Simulation summary

compound, symmetry, theory, result
A-site-ordered perovskite LaCu3Ru4O12, -, r2SCAN meta-GGA, EFG asymmetry parameter η at the Ru site 0.00; Ru NQCC (absolute value) 13.2 MHz; position of the highest-frequency peak in the ruthenium NQR spectrum 3.95 MHz; principal EFG component Vzz at the O site -8.25 ×10²¹ V/m²; EFG asymmetry parameter η at the O site 0.38; O NQCC (absolute value) 5.10 MHz
Bi2PtIrO8, "P2/m, #10", r2SCAN meta-GGA, "number of 5d electrons per iridium atom in filled states 6.4; iridium 5d band centre (filled states only, Fermi level at zero) -4.19 eV; number of 2p electrons per oxygen atom in filled states 4.9; oxygen 2p band centre (filled states only, Fermi level at zero) -3.97 eV"
RbK4Cl5, C2/m, r2SCAN+rVV10, energy separation between the two highest valence bands 0.00 eV
Ti3VIn2, "P-3m1, #164", r2SCAN meta-GGA, absorptive part of the interband relative permittivity at 3 eV 17; absorptive part of the interband relative permittivity at 5 eV 8.1
NaGdCu6O8, "Pm-3, #200", r2SCAN+U, E_form -1.35 eV per atom
LiAgSr2Br6, "R3, #146", r2SCAN+rVV10, basal-plane hole effective mass 4.9 m₀; c-axis hole effective mass 2.2 m₀
Fr4HgBi2, "R-3m, #166", r2SCAN shifted to the HSE06 gap + SOC, refractive index at 589 nm (E ⊥ c) 2.74; c-axis refractive index at 589 nm 4.00
LaVO2(IO3)4·H2O, "P21, #4", r2SCAN shifted to the HSE06 gap, "n (λ = 589 nm, E nearly ⊥ ab) 1.99; RI at 589 nm (vibration direction 3° from a) 2.06; refractive index along the b axis at 589 nm 2.08"